r2SCAN meta-GGA gives PdGeF$_{6}$ in R-3 (at 300 kelvin) a lattice contribution to the thermal conductivity parallel to a of 6.9 W m-1 K-1, a κ$_{L}$ along b of 6.9 W m-1 K-1 and a lattice part of the thermal conductivity along c of 9.1 W m-1 K-1.
r2SCAN+rVV10 and r2SCAN gives GeAsP in P2$_{1}$ an elastic stiffness constant C$_{44}$ of 27.8 GPa, an elastic stiffness constant C$_{55}$ of 26.4 GPa, an elastic stiffness constant C$_{66}$ of 62.0 GPa, an elastic stiffness constant C$_{15}$ of -0.2 GPa, an elastic stiffness constant C$_{25}$ of 0.5 GPa and an elastic stiffness constant C$_{35}$ of 1.2 GPa.
r2SCAN meta-GGA gives K$_{3}$Ho(PO$_{4}$)$_{2}$ in P2$_{1}$/m (at 300 kelvin) an ω at 50% κ$_{ph}$ accumulation (100 nm grains) of 56 cm⁻¹ and an ω at 90% κ$_{ph}$ accumulation (100 nm grains) of 194 cm⁻¹.
r2SCAN+U gives Ag$_{2}$CuFeO$_{4}$ in P2/m (at 300 kelvin) a lattice contribution to the thermal conductivity parallel to a of 18 W m-1 K-1, a κ$_{L}$ along b of 19 W m-1 K-1 and a lattice part of the thermal conductivity along c of 31 W m-1 K-1.
r2SCAN+rVV10 gives InTeI in P2$_{1}$/c a mean phonon frequency ⟨ω⟩ for In atoms of 116 cm⁻¹, a mean phonon frequency ⟨ω⟩ for Te atoms of 106 cm⁻¹ and a mean phonon frequency ⟨ω⟩ for I atoms of 66 cm⁻¹.
r2SCAN meta-GGA predicts that type-IV clathrate elemental silicon in P6/mmm (at 300 kelvin) has a lattice contribution to the thermal conductivity parallel to a of 49 W m-1 K-1, a κ$_{L}$ along b of 49 W m-1 K-1 and a lattice part of the thermal conductivity along c of 50 W m-1 K-1. In the lab, Si (Fd-3m) shows a thermal conductivity of 150 W/(m K) (bulk). In the lab, Si (diamond cubic, Fd-3m) shows a thermal conductivity of 150 W/(m K) (300 K).
r2SCAN+U predicts that double perovskite Ca$_{2}$NiWO$_{6}$ (remark: without LO-TO splitting) has a highest phonon wavenumber at q = 0 (without LO–TO splitting) of 829 cm⁻¹.
r2SCAN+rVV10 gives AgMnInTe$_{3}$ in Cm (at 300 kelvin) a frequency at 50% cumulative lattice thermal conductivity of 20 cm⁻¹ and a frequency at 90% cumulative lattice thermal conductivity of 57 cm⁻¹.